Calculated properties

DFT-LDA gives AgAuSn [R-3m] (remark: doubtful: it includes the strain energy of another functional's geometry) a total-energy difference E − E_F-43m of 10.42 meV per atom.